Computed values

According to ωB97M-V//ωB97X-D3(BJ), gaseous Te(OH)(OiPr) (name: hydroxo(isopropoxo)tellurium) has a Te 5p weight in the hole orbital created by vertical ionization of 88 %, an O 2p weight in the hole orbital created by vertical ionization of 8 % and a root-mean-square radius of the orbital emptied on vertical ionisation of 1.6 Å. At the r²SCAN on r²SCAN+rVV10 geometries level, a surface In atom (bonded to 3 P, and to O of the adsorbate; 0.5 Å below the adsorbate-free surface's top heavy atom) beside intact adsorbed MeOH on bare InP(110) (coverage 0.68 per nm²) shows a ground-state partial charge on In from Bader analysis of 1.01 e and a QTAIM charge of In in the presence of the core hole, including the hole's charge of 1.18 e. At the PBEsol ΔSCF on r²SCAN+rVV10 geometries level, a C atom (in CO; bonded to O, and to 3 Co of the surface) of the adsorbed product of the step Ru(dmbd)(CO)3 → Ru(dmbd)(CO)2* + CO* (dmbd = 2,3-dimethylbutadiene) on bare Co(0001) (coverage 1.19 per nm²) (remark: its lab check passed, but had no case like this; the product may have lower forms) shows a C 1s binding energy (referenced to the Fermi level, calibrated to one measured line) of 285.28 eV. At the detailed balance with unit sticking on optB88-vdW//rev-vdW-DF2 level, AlCl₃ adsorbed on Al-terminated γ-TiAl(110) (remark: the same calculation in rev-vdW-DF2 missed its lab check on binding energies) shows a log₁₀ of the desorption rate coefficient in s⁻¹ at 200 °C of -4.1, a log₁₀ of the desorption rate coefficient in s⁻¹ at 300 °C of -0.5 and a log₁₀ of the desorption rate coefficient in s⁻¹ at 400 °C of 1.9. At the r²SCAN+rVV10 level, the band of the Ge-H stretch of GeH bonded to three Ge (one mode per cell) at the reacting site before the step SiH4(g) → SiH3* + H* (at two bonded surface atoms (bare Ge and bare Ge)) on otherwise H-covered Ge(110) (1.4 nm² cell) (remark: not checked against measurements; this method's intensities are noisy on Si and Ge, and weak ones by twofold or more) shows an IIR per cell (E ⊥ surface) of 12 km/mol. At the r²SCAN+rVV10 level, a surface O atom (bonded to 2 Hf, and to C of the adsorbate; 1.8 Å below the adsorbate-free surface's top heavy atom) beside reacted CH2 (turned into CH3 (with H from the slab, on O)) on amorphous HfO₂ with a surface OH density of 6.7 nm⁻² (coverage 0.84 × 10¹⁴ cm⁻²) (remark: one small patch, and a learned potential made the glass; other products may be lower) shows a shortest O–Hf bond of 2.19 Å, a largest bond length d(O–Hf) of 2.20 Å and a surface–adsorbate O–C bond length of 1.43 Å. At the LAK on r²SCAN geometries level, a Ga atom (bonded to 4 O; 3.94 Å from the defect) at an O vacancy holding one H (charge +1; as H on metal; the missing O was bonded to 1 In and 3 Zn; nearest metals Zn at 1.8 Å, Zn at 2.0 Å, In at 2.2 Å, Zn at 2.6 Å and Ga at 3.3 Å) in amorphous InGaZnO₄ (a-InGaZnO₄) (remark: such values missed their lab check; a learned potential made the glass) shows a quadrupole interaction constant C_Q of the ⁷¹Ga nucleus of 18.2 MHz. According to RPBE, Pd/W(110) surface alloy with 0.25 ML Pd in the top layer (remark: the added element's arrangement is assumed) has a WF of 4.59 eV. At the r2SCAN level, NTa [P6̄m2] (WC-type, (0001)[21̄1̄0] shear, other stress components relaxed) shows a min. phonon freq. (14% shear strain, small-supercell q-points, excl. Γ acoustic modes, imaginary if < 0) of 3.81 THz. At the optB88-vdW//rev-vdW-DF2 level, SiClCH₂CHCH₂* -> SiCH₂CHCH₂* + Cl* on RhSi(011) with the MnP structure, Si-terminated, in the b < a < c setting (remark: not checked against measurements) shows an energy change of the surface reaction, each species adsorbed on its own of -0.13 eV. At the r²SCAN+rVV10 level, the reaction O-Hf(MeCp)2(OMe)* + H2O → O-Hf(MeCp)2(OH)* + MeOH (co-reactant's ligand exchange; following O-H* + Hf(MeCp)2Me(OMe) → O-Hf(MeCp)2(OMe)* + CH4; the grafted Hf is bonded to one O of the surface) on α-cristobalite SiO₂(101) terminated by 4.9 non-geminal single silanol groups per nm² (1.63 nm² simulation cell) (remark: not checked against measurements) shows an E_ads before reaction (negative = bound) of -0.76 eV, an energy of reaction between isolated reactants and isolated products of 0.05 eV, a reaction energy from separated reactants to separated products, best site found of -0.07 eV, a ΔE_rxn from the separated reactants to the adsorbed products, prior to desorption of -0.13 eV and a desorption energy of the volatile product of 0.19 eV. At the r²SCAN-D4//ωB97X-D3(BJ) level, the gas-phase dissociative electron attachment e⁻ + RuF6 → RuF5 + F⁻ (remark: not checked against measurements) shows a thermodynamic energy threshold E_thr at 0 K of -0.89 eV.